DFT results

tetragonal Mo₂Ge [I4/mmm, No. 139] by DFT-PBEsol -> resistivity times mean free path, ρλ (in the basal plane) 9.498 10⁻¹⁶ Ω m², resistivity times mean free path, ρλ (along c) 9.405 10⁻¹⁶ Ω m²
rhombohedral InAl₃As₂Sb₂ [R3m, No. 160], +3% biaxial strain in the (0001) plane by DFT-HSE06 -> strain normal to the (0001) plane -1.480 %